First-principles data

scission of surface-bound CCHCHCCHCC into surface-bound CCHCHC and CHCC on Mo(110) by RPBE//rev-vdW-DF2 (remark: not checked against measurements) => surface reaction energy ΔE, each adsorbate in its own cell -0.13 eV
the reaction CH3N* → CH2N* + H* on N-terminated ε-TaN(10-11) by r2SCAN+rVV10//rev-vdW-DF2 (remark: not checked against measurements) => surface reaction energy ΔE, each adsorbate in its own cell -0.63 eV
SiHI₃(ads) → SiHI₂(ads) + I(ads) on hexagonal MoSi₂(10-11) (Si termination) by RPBE//rev-vdW-DF2 (remark: not checked against measurements; the surface itself rearranges; an adsorbate has partly split) => surface reaction energy ΔE, each adsorbate in its own cell -0.91 eV
reaction Rh(hfac)* + O* → Rh(CF3C(O)CC(CF3)O)* + OH* on Rh(211), hfac: hexafluoroacetylacetonate by r2SCAN+rVV10//rev-vdW-DF2 (remark: this method puts whole depositions too far uphill; the slab's lower magnetic state isn't used) => surface reaction energy ΔE, each adsorbate in its own cell -0.05 eV
Ru(10-11): cyclo[CH₂CH₂CH₂CH₂CHCH]* → cyclo[CH₂CH₂CH₂CHCHCH]* + H* by RPBE//rev-vdW-DF2 (remark: not checked against measurements) => surface reaction energy ΔE, each adsorbate in its own cell -0.08 eV
SiFCH₃* → CH₃* + SiF* on Si-terminated C54-TiSi₂(111) by RPBE//rev-vdW-DF2 (remark: not checked against measurements) => surface reaction energy ΔE, each adsorbate in its own cell 0.62 eV
Sc(CH₃)I₂* → ScI₂* + CH₃* on Al/Sc-terminated Al₃Sc(111) by rev-vdW-DF2 (remark: this method puts whole depositions too far uphill) => surface reaction energy ΔE, each adsorbate in its own cell 0.19 eV
H-covered Si(001)-(2×1) with unrebonded SB step edges, apart from the reacting sites, reaction SiH3* + H* → SiH2* + H2(g) (elimination from an adsorbed fragment; the group's H leaves with the other site's H) at two neighbouring atoms of a step's edge (Si-SiH3 and Si-H), 4.73 nm² cell by rev-vdW-DF2//r2SCAN+rVV10 (remark: not checked against measurements; other bonds change too; the path's product lies well above the lowest) => reaction energy ΔE_r to the isolated products 2.18 eV, ΔE_rxn (adsorbed products, before desorption) 2.12 eV, desorption energy of the gaseous product 0.05 eV
H-terminated Si₀.₅Ge₀.₅(100)-(2×1) (one H per dimer atom), reaction Si-H* + SiHCl3 → Si-Cl* + SiH2Cl2, 1.22 nm² cell by r2SCAN+rVV10 (remark: not checked against measurements; one random arrangement of the alloy) => reaction energy to the adsorbed products, relative to the separated reactants -0.24 eV, overall energy change of reaction from isolated reactants to isolated products 0.01 eV, desorption energy of the gaseous by-product 0.24 eV
reaction Mo((CH3)3CN)(N(CH3)2)* → Mo(N(CH3)2)* + (CH3)3CN* on Mo/N-terminated β-Mo2N(001) by RPBE//rev-vdW-DF2 (remark: this method puts whole depositions too far uphill; the program warned about an electronic state) => surface reaction energy ΔE, each adsorbate in its own cell 1.11 eV
loss of one H atom from adsorbed SiHI to the surface, forming SiI* and H*, on Si-terminated NbSi₂(10-12) by RPBE//rev-vdW-DF2 (remark: not checked against measurements; a pose with a barely broken bond is lower) => surface reaction energy ΔE, each adsorbate in its own cell -0.45 eV
elementary step CH₂CHCHCH* → CHCHCHCH* + H* at the N/Ti-terminated (100) surface of TiN by r2SCAN+rVV10//rev-vdW-DF2 (remark: not checked against measurements) => surface reaction energy ΔE, each adsorbate in its own cell 0.87 eV
CH₃CH₂CH₂CH₂(a) → CH₃CH₂CHCH₂(a) + H(a) on the Ir(111) facet by r2SCAN+rVV10//rev-vdW-DF2 (remark: not checked against measurements) => surface reaction energy ΔE, each adsorbate in its own cell -0.30 eV
the reaction CH3CHCHC* → CH3CCHC* + H* on Co(0001) by RPBE//rev-vdW-DF2 (remark: not checked against measurements) => surface reaction energy ΔE, each adsorbate in its own cell 0.09 eV
amorphous Al2O3 with 7.2 OH per nm², reaction Mo(CO)6 → Mo(CO)5* + CO at a full inhibitor layer of bis(dimethylamino)dimethylsilane (bound by SiMe2(NMe2)2 + H* → SiC4H12N* + C2H7N; 1.8 per nm²), less one molecule per cell,, 1.11 nm² cell by ωB97M-V//r2SCAN+rVV10 (remark: not checked against measurements; one patch of a glass that a learned potential made; the slab has a lower form) => reaction energy to the adsorbed products, relative to the separated reactants -0.52 eV, overall energy change of reaction from isolated reactants to isolated products -0.29 eV
loss of one H atom from adsorbed C₂H₅ to the surface, forming CH₃CH* and H*, on Si-terminated Mo₃Si(110) by rev-vdW-DF2 (remark: not checked against measurements) => surface reaction energy ΔE, each adsorbate in its own cell 0.62 eV